DFT results

Compound & Symmetry & Theory & Volume [Å³/atom] \\
\hline
indium zirconium telluride InZrTe & P4/nmm & r2SCAN+rVV10 & 24.0 \\